Q: What does GGA-PBE give for TiMoRe2 (space group Fm-3m)?
A: The ρ is 14.06 g/cm3, the formation energy ΔEcp relative to the most competing phases is -58 meV per atom, the crystal binding energy relative to isolated atoms is 7.10 eV per atom and the Fermi-level density of states is 0.38 per eV per atom.

Q: What does r²SCAN+rVV10 give for PbBiScSe4 (space group P2/m) (remark: without LO-TO splitting)?
A: The ω_max(Γ) is 239 cm⁻¹.

Q: What does r2SCAN meta-GGA give for Ba2RhH4 (space group I4/mmm)?
A: The bulk resistivity at room temperature is 22.4 μΩ cm.

Task: estimate the GGA-PBEsol result for HfTe (space group P-6m2).
Answer: cell volume per atom 22.7 Å^3/atom

Q: What does r²SCAN+rVV10 give for BaSrTi2O6 (space group Cm)?
A: The E_f is -3.50 eV per atom.

Task: estimate the r2SCAN meta-GGA result for YPaAl2C3 (space group Pmn21).
Answer: ρ 6.76 g/cm3, formation energy ΔEcp relative to the most competing phases 12 meV per atom and crystal binding energy relative to isolated atoms 6.27 eV per atom

Q: What does r2SCAN meta-GGA give for Ir3Pd3Pt4H2 (space group R-3m)?
A: The ρ is 18.25 g/cm3, the formation energy ΔEcp relative to the most competing phases is 36 meV per atom, the crystal binding energy relative to isolated atoms is 5.10 eV per atom and the Fermi-level density of states is 0.84 per eV per atom.

Task: estimate the HSE06+D3 result for Li2Ca2Se3 (space group R-3m).
Answer: cell volume per atom 21.2 Å^3/atom